Calculated properties

Compound  System  Theory  Remark  ΔH_298 with respect to the isolated reactants [kJ/mol]
intermediate in the gas-phase ligand metathesis NiCl₂ + AlI₃ → NiClI + AlClI₂  spin triplet, original bonds retained alongside the new ones  r2SCAN-D4//ωB97X-D3(BJ) (ωB97X-V for some structures)  not checked against measurements  -171.4
reactant complex of the gas-phase abstraction Ru(C2H5)Cp(CO)2 + F → Ru(C2H4)Cp(CO)2 + HF  total electron spin 1/2  r2SCAN-D4//ωB97X-D3(BJ)  not checked against measurements  -191.0
encounter complex of the gas-phase oxidative addition Ir(Me-amd)(CO) + H₂O -> IrH(Me-amd)(OH)(CO)  singlet; Me-amd: N,N'-dimethylacetamidinate  PBE0-D3(BJ)//ωB97X-D3(BJ)  not checked against measurements  -100.5
the reactant complex of the gas-phase oxidative addition NiCl2 + SiH2Cl2 → Ni(SiH2Cl)Cl3  triplet  ωB97M-V//ωB97X-D3(BJ)  not checked against measurements  -41.3
the reactant complex of the gas-phase insertion CoCl2 + SiF2 → Co(SiClF2)Cl  quartet  ωB97M-V//ωB97X-D3(BJ)  not checked against measurements  -57.5
reactant complex of the gas-phase protolysis Ni(EtCp)2 + HCOOH → Ni(EtCp)(HCOO) + EtCpH  triplet; EtCpH: 1-ethylcyclopentadiene  PW6B95-D3(BJ)//ωB97X-D3(BJ)  not checked against measurements  -25.1
the product complex of the gas-phase silylation RhCl3 + SiHCl3 → Rh(SiCl3)Cl2 + HCl  singlet  r2SCAN-D4//ωB97X-D3(BJ)  not checked against measurements; a ground state's spin is unsure  -146.2
intermediate in the gas-phase ligand metathesis TiF₄ + TiCl₄ → TiClF₃ + TiCl₃F  S = 0, new bonds formed and old bonds not yet broken  ωB97M-V//ωB97X-D3(BJ)  not checked against measurements  -8.4